Calculated properties

PBEsol on HSE06 geometries predicts that substitutional W on the Hf site paired with H in an interstitial position in HfZrO4 (HZO) (space group Pc) (polar orthorhombic phase, Hf and Zr in alternate (001) planes, charge 0, spin 1/2, about C1 symmetry, nucleus: Zr with 7 O at 2.04 to 2.26 Å, 3.49 Å from the atom with the most spin) (remark: hardly checked against measurements for such a metal; the isotropic part is numerically unsure by about 3 MHz; the isotropic part lacks core polarization) has a ⁹¹Zr Fermi contact term A_iso of -10.7 MHz.

RPBE-D3//r2SCAN+rVV10 gives RuCp2 adsorbed on α-cristobalite SiO2(101) with 4.9 NH2 per nm² (associative (non-dissociative) adsorption at 0.61 nm⁻²) (remark: not checked against measurements; the surface is metastable, as it has a lower form) an E_ads (negative for stable adsorption) of -0.78 eV.

ωB97M-V/SMD//B3LYP-D4 gives the second transition state in the aqueous cleavage of the Si-O bond of SiF3-OHf(OH)3 (a cluster model of a silicate of Hf) by HF2⁻ (3 further explicit waters, etchant at 1 mol/L, associative path; at this point: Si-F forms and H transfer) a Si(central)–O(leaving) Wiberg index of 0.73, a q_IAO(central Si) of 1.99 e, an IAO charge q(O) of the leaving atom of -0.96 e and a Wiberg bond index of the forming Si–F bond of 0.12.

rev-vdW-DF2 predicts that OH adsorbed on the Mo(110) surface precovered with 2.7 × 10^14 N(CH3)2/cm² (A = 1.12 nm²) has a net charge of the adsorbed species by Bader analysis of -0.66 e, a change in surface work function after adsorption of -0.24 eV and a top harmonic vibrational frequency of the adsorbed species of 3617 cm-1.

PBEsol (partly with r2SCAN force constants) + T-matrix and Boltzmann transport predicts that Gd on C's site in 4H-SiC (space group P63mc) (4H polytype, quasi-cubic (k) C site, charge +2, 1 unpaired electron, Gd relaxed off the site, no free-carrier scattering, 1e20 defects/cm³) (remark: the same calculation in r2SCAN missed its lab check on dopants that give free carriers; leaves out scattering by the defect's spin or reorientation; from a small supercell, whose images affect the defect strongly; rough, as its distortion may be an artifact of one k-point) has an average mass-only phonon-defect scattering rate at 2 THz of 3.4 ns⁻¹, an average mass-only phonon-defect scattering rate at 3 THz of 38 ns⁻¹, an average mass-only phonon-defect scattering rate at 4 THz of 480 ns⁻¹, an average mass-only phonon-defect scattering rate at 6 THz of 150 ns⁻¹, an average mass-only phonon-defect scattering rate at 8 THz of 63 ns⁻¹ and an average mass-only phonon-defect scattering rate at 12 THz of 85 ns⁻¹.

HSE06 at r2SCAN's lattice predicts that an As-on-Ga antisite paired with substitutional Si on the Ga site in zinc blende gallium arsenide (charge +1, Cs symmetry, local vibrational mode: the highest of 3, mainly a stretch of As-Si) (remark: the cell may be too small) has a vibrational wavenumber in the harmonic approximation using a cell with 64 sites and a single k point of 407 cm-1.

BEEF-vdW on rev-vdW-DF2 geometries gives an ordered monolayer of the phosphonic acid C18H39O3P (R-PO(OH)2 → RPO3* + H2, R = octadecyl) on clean Pt(111) (5 molecules/nm², 1 per cell) (remark: not checked against measurements) an energy change per molecule on reaction of the gas with the uncoated surface (negative if energy is released) of -0.13 eV and a substrate workfunction (WF) before SAM deposition of 5.92 eV.

optB88-vdW//rev-vdW-DF2 gives Pt(CH2CHCH2)2 on Si-terminated PtSi(011) (cell axes b < a < c) pre-covered with 5.7 I/nm² (A = 1.58 nm²) (remark: a rough estimate, and no saddle) an adlayer penetration energy, referenced to the gas-phase molecule of 0.88 eV.

r²SCAN gives substitutional Fe on the Ti site in anatase (titanium dioxide) (net magnetization 4 μB (q = 0), 5 μB (q = -1)) (remark: such values missed their lab check) a relaxation energy in charge state 0, from the equilibrium geometry of charge state -1 of 0.96 eV, a Huang–Rhys factor for lattice relaxation after the charge-state change -1 → 0, evaluated in charge state 0 of 18, an effective phonon energy ħΩ in charge state 0, along the 0/-1 configuration coordinate of 45 meV, a relaxation energy in charge state -1, from the equilibrium geometry of charge state 0 of 1.08 eV, a Huang–Rhys factor for lattice relaxation after the charge-state change 0 → -1, evaluated in charge state -1 of 25 and an effective phonon energy ħΩ in charge state -1, along the 0/-1 configuration coordinate of 38 meV.

r²SCAN predicts that a Zn atom (bonded to 5 O; 2.26 Å from the defect) at an O vacancy with one H 3.7 Å away (charge -1; as H on metal; the missing O was bonded to 1 In, 1 Ga and 2 Zn; the metals nearest to the vacant site are Ga at 1.2 Å, Ga at 1.7 Å, Ga at 2.8 Å, Zn at 3.0 Å and In at 3.3 Å) in a-InGaZnO4 cooled at a rate of 3 × 10¹² K/s (remark: not checked against measurements; a learned potential made the glass; it may ionize in a larger cell; metals trap two of the electrons, and in HSE06 such forms are almost never as stable as charge +1; without the cell's charged background, about 0.2 eV higher per unit of positive charge; with the core hole its sign may differ) has a ΔE_B(Zn 1s, initial state) with respect to the pristine-film Zn average of 0.09 eV and an initial-state chemical shift of the Zn 1s XPS binding energy from the same atom's defect-free value of 0.15 eV.

r2SCAN-D4/SMD//B3LYP-D4 gives the cleavage of the Si–O bond by aqueous HF2⁻ in the Si(OSiH3)F2-OSiH3 cluster model of SiO2 (2 additional explicit H₂O, etchant at 1 mol L⁻¹, associative reaction path) (remark: this method missed its lab check) a reactant-complex free energy at 25 °C, referenced to the free reactants of 17.5 kJ mol⁻¹, a Gibbs free energy of the first transition state (Si-F bond formation) relative to the separated reactants at 25 °C of 21.3 kJ mol⁻¹, a G(first intermediate, adduct) − G(separated reactants) at 25 °C of 0.1 kJ mol⁻¹, a Gibbs free energy of TS2 (Si–F bond formation with H transfer) relative to the separated reactants at 25 °C of 20.7 kJ mol⁻¹, a free energy of intermediate 2 (an adduct) with respect to the isolated reactants at 25 °C of 11.5 kJ mol⁻¹ and a Gibbs free energy change for forming the third intermediate (adduct) from the isolated reactants at 25 °C of -8.0 kJ mol⁻¹.

r2SCAN ΔSCF on r2SCAN+rVV10 geometries gives an N atom (in C4H12N2Sn; bonded to 2 C and Sn, and to Hf of the surface) of the adsorbed product of the step O-H* + O-Sn(NMe2)3* → (O)2Sn(NMe2)2* + HNMe2 (earlier: Sn(NMe2)4 binds at O-H and loses NMe2 as HNMe2) on hydroxylated (-111) face of monoclinic-phase HfO2 bearing 2.3 terminal and 2.3 bridging OH groups per square nanometer (at a coverage of 0.76/nm²) (remark: not checked against measurements; the product may have lower forms) a N 1s core-level shift (CLS) referenced to N with 2 C and one Sn as bonded neighbors in the isolated Sn(NMe2)4 molecule of 0.27 eV, an initial-state contribution to ΔE_B(N 1s), referenced to the N site with one Sn and 2 C neighbors in Sn[N(CH3)2]4(g) of 1.62 eV and a core-hole screening contribution to the nitrogen 1s shift relative to N bonded to 2 C and Sn in gaseous Sn(NMe2)4 of -1.35 eV.

HSE06//r2SCAN+rVV10 gives the removal of one surface atom as AlF3(g) on AlN(10-10) terminated with one F per top Al and one H per top N, after adsorption of 8.6 HF per nm² (cell area 0.93 nm²) (remark: not checked against measurements; a rebuilt layer, which a real surface needn't reach; an upper bound) a removal energy at the easiest site found, with any ligands taken from the surface of 2.58 eV.

rev-vdW-DF2 predicts that the band of the in-plane vibration of H bonded to three Ir (the higher in wavenumber of 2 such; one mode per cell) at the reacting site before the step F* + H* → HF (earlier: HF dissociates at a bond to H) on clean Ir(111) (simulation cell of 1.0 nm²) (remark: such values missed their lab check in r2SCAN+rVV10) has a harmonic frequency of 640 cm-1.

detailed balance with unit sticking on rev-vdW-DF2 predicts that AlH3 adsorbed on Al-terminated NiAl(100) (remark: this method missed its lab check on binding energies) has a log₁₀ of the desorption rate coefficient in s⁻¹ at 200 °C of -12.9, a log₁₀ of the desorption rate coefficient in s⁻¹ at 300 °C of -7.7 and a log₁₀ of the desorption rate coefficient in s⁻¹ at 400 °C of -4.0.

optB86b-vdW on r2SCAN geometries gives Re in an interstitial position in HfC (hafnium carbide) (space group Fm-3m) (remark: not checked against measurements) a solution energy of Re relative to bulk Re of 10.01 eV.